DFT results

Q: What does DFT (r2SCAN) give for LaBaC [P4/nmm]?
A: The volume is 31.6 Å³ per atom.

Q: What does BEEF-vdW give for AlIr [P2₁3]?
A: The calculated bandgap is 0.00 eV.

Q: What does HSE06+D3(BJ) give for silver(II) hexafluoroantimonate (AgSb₂F₁₂) [P1̄] (remark: doubtful: the average over energy may be far from the value at the Fermi level itself, and can even change the other way)?
A: The mean density of states in a window of roughly ±0.4 eV centred on EF is 0.171 states/eV per atom.

Q: What does DFT-PBEsol give for In7NAs3Sb3 [R3m]?
A: The volume is 29.0 Å³ per atom.

Q: What does M06-2X give for Cs₂SeS₂ [Cmc2₁] (uniaxially strained by -2% along [001])?
A: The calculated direct gap Eg,dir is 4.457 eV.

Q: What does PET-MAD-S 1.6 (machine-learned potential) give for Au₂PbSiS₄ [I222] (remark: without LO-TO splitting)?
A: The highest phonon wavenumber at q = 0 (without LO–TO splitting) is 482 1/cm.

Task: estimate the hybrid DFT (HSE06) result for Cd₄PbSe₅ [Imm2].
Answer: E_f -0.67 eV atom⁻¹

Q: What does MACE-MPA-0 (machine-learned potential) give for SnHg₃SeTe₃ [R3m]?
A: The lowest zone-center optical phonon frequency (negative if imaginary) is -31.68 1/cm.

Q: What does DFT (r2SCAN) give for CuIn4AlTe8 [P-42m]?
A: The E_f is -0.45 eV atom⁻¹.

Task: estimate the PBE0 result for C₁₃H₁₀N₄O₅ [C2].
Answer: calculated direct gap Eg,dir 3.703 eV

Task: estimate the MACE-MPA-0 (machine-learned potential) result for CoPtF6 [P-31c].
Answer: second-order elastic constant C44 30.78 GPa, Poisson's ratio (Voigt–Reuss–Hill average) 0.278, polycrystalline longitudinal sound velocity 3.675 km s⁻¹, polycrystalline transverse sound velocity 2.038 km s⁻¹ and θD from elastic constants 287.9 K

Q: What does TASK give for InZn₄Pt₂Si [P6̄m2] (with the lattice vectors of Pt₂Zn₄AlSi)?
A: The mean density of states in a window of roughly ±0.2 eV centred on EF is 0.135 states/eV per atom.

Q: What does DFT (r2SCAN) give for CaSrN₄ [C2]?
A: The volume is 14.0 Å³ per atom.

Task: estimate the r2SCAN+D3(BJ) result for MoTaS₂Se₂ [R3m].
Answer: mean density of states in a window of roughly ±0.2 eV centred on EF 0.413 states/eV per atom

Q: What does DFT (r2SCAN) give for Fe₆MnGe₆ [P6/mmm] (uniaxially strained by +2% along [112̄0])?
A: The average transverse strain is -0.417 %.

Q: What does DFT-PBEsol give for Pd₅Si₂ [C2/c]?
A: The volume is 14.4 Å³ per atom.